Simulation summary

a short-circuited SrVO3(001)/ZrO2(001)/SrVO3(001) capacitor with a polar Pca2_1 film and VO2-terminated electrodes (8 cation planes thick, cubic perovskite SrVO3 strained to fit the film, abrupt single-domain model, polarization counted from cubic fluorite) was studied in r²SCAN+rVV10 (remark: not checked against measurements; the electrode is strained by up to 6.3%; an electrode reconstructed; sensitive to spin), where its electric displacement field (D) at the film midplane equals 71.4 μC/cm2.
the ionizing electron–CF3CHO collision producing CF3 + HCO⁺ + 2e in the gas phase (parent molecule: trifluoroacetaldehyde) was studied in CCSD(T)//ωB97X-D3(BJ), where its thermochemical onset at 0 K equals 11.66 eV.
Within ωB97M-V//ωB97X-D3(BJ), the gas-phase dissociative ionization e⁻ + WOCl4(NCMe) → WOCl3(NCMe) + Cl⁺ + 2 e⁻ (NCMe: acetonitrile) (remark: not checked against measurements) is found to have a thermochemical onset at 0 K of 15.36 eV.
Within r²SCAN+rVV10, an unsupported (001) nanosheet comprising 6 cationic layers of orthorhombic Pca21-HfO2 (polar axis c, with 2 × (O replaced by 2 F) on each face per 26 Å² cell, faces named by its polarization as cut) (remark: not checked against measurements; the film left that phase as it relaxed, and what it became depends on the search) is found to have an effective coordination number in cation layer 1, counted from the positively polarized surface of 6.9, an effective coordination number in cation layer 2, counted from the positively polarized surface of 6.8, an effective coordination number in cation layer 3, counted from the positively polarized surface of 6.8, an effective coordination number in cation layer 4, counted from the positively polarized surface of 6.8, an effective coordination number in cation layer 5, counted from the positively polarized surface of 6.8 and an effective coordination number in cation layer 6, counted from the positively polarized surface of 6.9.
gaseous SOCl2 (name: thionyl chloride) was studied in PBE0-D3(BJ)//ωB97X-D3(BJ) (remark: not checked against measurements), where its VIE equals 11.03 eV, its first adiabatic ionization energy equals 10.59 eV, its vertical electron affinity (VEA) equals 0.57 eV and its vertical detachment energy (VDE) of the anion equals 4.44 eV.
Within LDA, polar o-Hf0.5Zr0.5O2 with 6.25% of the cations replaced by Sc and 1.56% of the O sites left vacant as compensation ((001) film at 0% biaxial strain, one quasi-random Hf15Zr15Sc2O63 cell) (remark: not checked against measurements) is found to have an a of 5.187 Å, a b-axis lattice parameter of 4.996 Å and a cell length c of 5.024 Å.
The reaction Hf(NMe2)4 → C8H23HfN4* + H* (by C-H scission; Hf(NMe2)4 = tetrakis(dimethylamido)hafnium) at a full inhibitor layer of pyrrole (bound by pyrrole → C4H4N* + ½ H2; 4.0 per nm²), less one molecule per cell, on clean Cu(111) surface (1.48 nm² cell, gas at 10 Pa) was studied in transition-state theory on r²SCAN+rVV10 (remark: not checked against measurements; assumes that the H is carried off; with estimated vibrations), where its base-10 logarithm of the per-site net rate in s⁻¹ at 150 °C, assuming no competing reactions equals -1.7, its base-10 logarithm of the per-site net rate in s⁻¹ at 250 °C, assuming no competing reactions equals -2.4 and its base-10 logarithm of the per-site net rate in s⁻¹ at 350 °C, assuming no competing reactions equals -2.9.
Within HSE06, the V_Hf defect in hafnium orthosilicate (space group I41/amd) (net spin 0 μB at charge 0 and 1 μB at charge -1) (remark: one charge is never the lowest (negative U)) is found to have a charge-state transition level (0/−) referenced to the VBM of 1.98 eV and a charge-state transition level (0/−) under the CBM of 5.26 eV.
the first transition state in the aqueous cleavage of the Si-O bond of Si(OH)2(O⁻)-OSiH3 (a cluster model of SiO2 in an alkali) by HF2⁻ (3 further explicit waters, etchant at 1 mol/L, associative path; at this point: Si-F forms) was studied in B3LYP-D4/C-PCM (remark: continuum solvation is poor at so high a charge), where its Si-O bond distance (bond to the leaving group) equals 1.672 Å, its imaginary frequency (absolute value) equals 169 1/cm, its bond-forming Si–F distance equals 2.209 Å and its attack angle relative to the bond to the leaving group equals 176 deg.
the gas-phase dissociation SiMe2I⁺ → SiMeI + CH3⁺ was studied in ωB97M-V//ωB97X-D3(BJ) (remark: not checked against measurements), where its E_diss at 0 K equals 5.53 eV.
The Ca_Si defect in elemental silicon was studied in G0W0 from r²SCAN + r²SCAN relaxation energies (remark: a charge may not be stable; not converged with the cell's size; not checked against measurements), where its charge-state transition level (2+/+) referenced to the VBM equals 0.04 eV, its charge-state transition level (+/0) referenced to the VBM equals 0.61 eV, its charge-state transition level (0/−) referenced to the VBM equals 0.75 eV and its charge-state transition level (−/2−) referenced to the VBM equals 1.17 eV.
antimony-doped germanium (Fd-3m) with a substitutional dopant concentration of 2.0×10²⁰ cm⁻³ (0.463 at.%) (periodic array of neutral dopants, at the undoped r2SCAN lattice, no spin-orbit coupling, conduction band edge taken at L) was studied in r²SCAN (remark: not checked against measurements), where its dopant-induced VB edge shift (host-core reference) equals -0.017 eV, its Bloch character retained by the valence band edge equals 100 %, its Sb character at the top of the valence band equals 0.6 %, its conduction-band shift ΔEc relative to the undoped crystal, aligned at the host cores equals -0.020 eV, its Bloch spectral weight of the CB edge equals 100 % and its proportion of the CBM wavefunction residing on Sb equals 0.9 %.
Within r²SCAN-D4//ωB97X-D3(BJ), the gas-phase dissociative ionization e⁻ + Sn(OH)2 → Sn(OH) + OH⁺ + 2 e⁻ (remark: not checked against measurements) is found to have a thermochemical onset at 0 K of 17.04 eV.
Within DD-PBE0, O interstitial in amorphous In-Ga-Zn-O (In:Ga:Zn = 3:2:1) (at a site where it rests at charge 0 as a peroxide ion, with O bonded to Zn at 2.10 Å, In at 2.13 Å, In at 2.37 Å, and O bonded to Ga at 2.08 Å, In at 2.27 Å, In at 2.58 Å) (remark: a learned potential made the glass; not checked against measurements, and a related check on crystals missed; a single hole may be bound too weakly; one site in one model) is found to have a U_eff of -1.14 eV.
a free-standing (10-10) film of 4 cation layers cut from hexagonal (P-3m1) La2O3 (indexed on a 3.9 × 3.9 × 6.1 Å cell, bare) was studied in r²SCAN+rVV10 (remark: not checked against measurements; it may have no barrier to the lower form; only metastable), where its surface formation energy (mean of both faces) equals 1.65 J m-2, its energy relative to the bulk hexagonal (P-3m1) phase equals 612.8 meV per cation, its ΔE above the lowest-energy configuration found for the same film equals 41 meV per cation and its magnitude of the vacuum-level offset between the two faces equals 0.03 eV.
Within r²SCAN + spin-orbit coupling, Sr2Pd2Al (space group Fdd2) (r2SCAN structure, axes c < a < b) is found to have a G/A (ballistic) across (111) of 0.223 ×10¹⁵ S/m².
a Rh monomer at a close-packed step on Ta(110) was studied in r²SCAN+rVV10 (remark: this method missed its lab check on barriers; the slab's magnetism may be an artefact), where its step-edge diffusion barrier (hopping along the step's foot) equals 0.556 eV.
Within r²SCAN, Nb at the Mo(110)/TiN(111) coincidence interface with Ti-terminated TiN (one solute atom per 0.98 nm², matched at 14:13 surface cells, rotated by 0.8°, TiN strained by 0.2% and -2.7%) (remark: not checked against measurements; an idealized interface, with no sites tried inside the TiN) is found to have a ΔE_seg (free surface) for a solute moving from a bulk Mo substitutional site onto the Mo fracture surface, negative if bound of -0.21 eV.
Within binary-encounter-Bethe (BEB) theory on Hartree-Fock orbitals with an ωB97M-V threshold, gaseous GeH3(NMe2) (name: (dimethylamino)germane) (remark: not checked against measurements) is found to have a maximum of the total ionization cross section σ_ion(E) for electron collisions of 12.3 Å² and an energy of the electron-impact ionisation cross-section maximum of 70 eV.
Within B2GP-PLYP-D3(BJ)//ωB97X-D3(BJ), the gas-phase dissociative ionization e⁻ + SH(NMe2) → SH + NMe2⁺ + 2 e⁻ (remark: not checked against measurements; a ground state's spin is unsure; the ion is taken intact, though it has a lower isomer) is found to have a thermochemical onset at 0 K of 11.26 eV.
nitrogen substituting for oxygen in amorphous Ga2O3 (at an O site originally bonded to Ga at 1.81 Å, Ga at 1.87 Å, Ga at 1.92 Å, Fermi level at the conduction band minimum, against ½N2 and ½O2) was studied in HSE06 (remark: a learned potential made the glass; not checked against measurements, and a related check on crystals missed; one site in one model), where its E^f (q = +1) equals 6.56 eV and its E^f (q = -1) equals 3.13 eV.
Within ωB97X-D3(BJ), the gas-phase oxidative addition Rh(acac) + SiH2Cl2 → Rh(SiH2Cl)(acac)Cl (acac: acetylacetonate) (remark: a ground state's spin is unsure) is found to have an entropy of reaction at 298 K and 1 bar of -188.2 J/(mol K) and a ΔZPE of reaction of 5.3 kJ mol⁻¹.
gaseous Se(NH2)(OiPr) (name: amido(isopropoxo)selenium) was studied in ωB97X-D3(BJ), where its Se–N interatomic distance equals 1.800 Å, its Se–O interatomic distance equals 1.794 Å and its angle between the Se–N and Se–O bonds equals 103 deg.
Mo(CH3NCH2)(N(CH3)2)3 adsorbed on Mo/N-terminated β-Mo2N(001) was studied in rev-vdW-DF2 (remark: this method missed its lab check), where its energy of formation from Mo(s), CH4(g), NH3(g) and H2(g) equals 5.04 eV.
Within LDA on r²SCAN+rVV10 geometries, substitutional Al on the Zr site with a paired O vacancy at the 180° domain boundary on the (100) plane in polar Pca2₁ ZrO2 (with the tetragonal pattern reversed and the polar layers in register, charge +1, defect at (0, 0, 0) and (-0.25, -0.25, 0.25) of the non-polar parent's cell, 3-fold O site, one defect per 51 Å² of wall) (remark: not checked against measurements; the wall slides freely from some places; uncorrected for its images' field, which can attract the wall) is found to have a domain-wall binding energy of the defect (positive = bound) of 0.668 eV.
the gas-phase reaction LaCp2(NMe2) → LaCp2 + NMe2 was studied in PBE0-D3(BJ), where its R(La-N_LG) in the reactant, LG = leaving group equals 2.261 Å, its Wiberg-Mayer bond order to the leaving group (total) equals 0.98, its compliance-based force constant of the bond that breaks equals 186 N/m, its Σq_Bader over the atoms of the leaving ligand, reactant state equals -0.64 e and its unrelaxed electronic dissociation energy equals 337 kJ mol⁻¹.
Within r²SCAN+rVV10//rev-vdW-DF2, the Mo(CH2CHCH2)4* + O* → Mo(CH2CHCH2)3(CH2CHCH)* + OH* step on the (110) surface of Mo (remark: the same calculation in rev-vdW-DF2 missed its lab check) is found to have an energy barrier measured from the isolated adsorbed reactants of 1.38 eV.
Within harmonic transition-state theory on RPBE//rev-vdW-DF2, Ta(CH3)Cl* → TaCl* + CH3* on Si-terminated TaSi2(10-12) is found to have a log10 of the rate constant of the forward reaction in s⁻¹ at 200 °C of 8.6, a log10 of the rate constant of the forward reaction in s⁻¹ at 300 °C of 9.4, a log10 of the rate constant of the forward reaction in s⁻¹ at 400 °C of 10.0 and a log10 kb (s⁻¹ per site, unit coverages) at 300 °C of 4.9.
A C atom (bonded to H, 2 C and Hf; one of 5 alike) of intact adsorbed HfCp(NMe2)3 on bare, unpassivated amorphous InGaZnO4 (coverage 0.86 per nm²) was studied in HSE06 ΔSCF on r²SCAN+rVV10 geometries (remark: its lab check passed, but had no case like this; one small patch, and a learned potential made the glass), where its C 1s core-level binding energy (CLBE, from the surface's pre-adsorption vacuum level, aligned to one measured peak) equals 290.92 eV.
the gas-phase dissociative electron attachment e⁻ + CHF2CF2CHF2 → CHF2CF2CHF + F⁻ (parent molecule: 1,1,2,2,3,3-hexafluoropropane) was studied in PBE0-D3(BJ)//ωB97X-D3(BJ) (remark: not checked against measurements), where its thermochemical onset at 0 K equals 1.62 eV.
Sigma-3 (55-1)/(117)[1-10] asymmetric tilt grain boundary in face-centered cubic Au was studied in PBEsol (remark: the same calculation in r2SCAN missed its lab check; sensitive to the k-points), where its GBE (grain boundary energy) equals 0.310 J m-2.
Within r²SCAN+rVV10, a (001) superlattice of perovskite SrTiO3 and SrZrO3 (1 and 1 cation planes in turn, stress-free, space group Pc, pseudocubic axes a ≤ b) (remark: not checked against measurements; omits the quantum motion that keeps real SrTiO3 non-polar) is found to have an average polar displacement of Ti along a of 0.111 Å, an average b-axis polar displacement of titanium atoms of 0.111 Å and a polar displacement parallel to c averaged over titanium sites of 0.009 Å.